face-centered cubic ruthenium(111) surface, film 19.6 angstroms in thickness / optB88-vdW / DOS within ~0.2 eV of EF 1.202 states/eV per atom
InCuGa2O4 (indium copper gallium oxide) (P-6m2), substitutional Al impurity at the Ga site (AlGa), site fraction 1/8 / DFT-PBEsol / substitution energy -2.85 eV
AsSbSeTe2 (R3m), atomically thin sheet, 1 monolayer / PET-OMAD-S+D3(BJ) (machine-learned potential) / energy of cleavage 0.75 J m-2
ordered AlTe0.5Se0.5 (P6_3mc) / r²SCAN+D3(BJ) / a-axis length 3.913 angstrom / lattice constant c 16.96 angstrom
WMoS2Se2 (Cm), sheet, 2 layers / PBE+D3(BJ) (remark: doubtful) / CBM depth below vacuum 4.05 eV
ordered Sn0.75Ge0.25O (P2_1), atomically thin sheet, 1 monolayer / PBE0@PBE (remark: doubtful) / CBM depth below vacuum 2.33 eV
Hf2ZrSe6 (hafnium zirconium selenide) (C2/m), atomically thin sheet, 1 monolayer / HSE06@PBE / computed min. direct gap 1.437 eV
LuTiB4 (lutetium titanium boride) (Immm) / DFT-PBEsol / density 7.663 g/cm³ / mean nearest-neighbour (NN) spacing 2.018 angstrom / a-axis length 3.112 angstrom / lattice parameter b 5.394 angstrom / lattice constant c 6.870 angstrom / average distance d_avg from Lu to the 12 nearest atoms 2.490 angstrom
ordered Mg0.5Zn0.5O(110) surface (P4/mmm), film 8.6 angstroms in thickness / DFT-PBE / ionization potential 4.61 eV
LaRu2Cd2B (lanthanum ruthenium cadmium boride) (P4/mmm), substitutional Ir impurity at the Ru site (IrRu), site fraction 1/8 / DFT-PBE / DOS within ~0.4 eV of EF 0.609 states/eV per atom
manganese phosphide(100) surface (Pnma), film 10.3 angstroms in thickness / DFT-PBEsol / total magnetic moment per atom 0.77 μB per atom
gamma-germanium nitride / DFT-r2SCAN (remark: doubtful: it includes the strain energy of another functional's geometry) / enthalpy of formation -0.06 eV/atom [observed: Ge3N4 (phase not stated): formation enthalpy = -65.3 kJ/mol (298 K)]
ordered Hf0.75Zr0.25C (Pmmm), substitutional vanadium impurity at the Zr site, site fraction 1/4 / DFT-r2SCAN / a-axis length 3.272 angstrom / lattice parameter b 4.626 angstrom / lattice constant c 6.544 angstrom / mean dopant–neighbour distance over the 6 closest atoms 2.244 angstrom / ΔV/V (per-atom volumes) -1.998 %
Co-Ni-Cu compound CoNiCu (C2/m) / DFT (LDA) / total magnetic moment per atom 0.69 μB per atom
tantalum disulfide (R-3m), atomically thin sheet, 4L / PBE+D3(BJ) / DOS within ~0.2 eV of EF 0.482 states/eV per atom
CuPt-ordered In0.5Al0.5P(11-20) surface, film 8.0 angstroms in thickness / PBE+D3(BJ) (remark: doubtful: it includes the strain energy of another functional's geometry) / E_surf 0.94 J m-2
ordered Si0.5Ge0.5 (P1), substitutional Mg impurity at the Si site (MgSi) (site 3 of 6), site fraction 1/12 / DFT-PBEsol (remark: doubtful: it includes the strain energy of another functional's geometry) / substitution energy 1.76 eV
Cu3Sn (P63/mmc), (0001) surface, 6.4 Å film / MS2 (remark: doubtful: it includes the strain energy of another functional's geometry) / E_surf 1.27 J m-2
ordered Hf0.5Ti0.5O2(100) surface (I-4m2), film 7.8 angstroms in thickness / PBEsol+U / CBM depth below vacuum 3.48 eV
ordered InP0.5Sb0.5 (R3m), substitutional Sn impurity at the Sb site (SnSb), site fraction 1/7 / r²SCAN+SOC / DOS within ~0.4 eV of EF 0.137 states/eV per atom
molybdenum mononitride (P6_3/mmc), neutral vacant Mo site (VMo) (site 1 of 2), 32 atoms per supercell / DFT-PBE (remark: doubtful: the k-mesh, or the interpolation on it, may be too coarse) / DOS within ~0.4 eV of EF 0.404 states/eV per atom
Ta-Nb-W-Mo compound TaNbW2Mo2 (Amm2), (010) slab, film 9.0 angstroms in thickness / DFT-PBEsol / electron work function 4.69 eV
inverse spinel magnesium orthostannate (Imma), substitutional Al impurity at the Mg site (AlMg) (4-fold site), site fraction 1/8 / DFT-PBE / a-axis length 6.131 angstrom / lattice parameter b 6.278 angstrom / lattice constant c 8.682 angstrom / mean dopant–neighbour distance over the 4 closest atoms 1.849 angstrom / ΔV/V (per-atom volumes) -0.011 %
MoW2O9 (molybdenum tungsten oxide) (Cmmm) / DFT-PBE / enthalpy of formation -2.04 eV/atom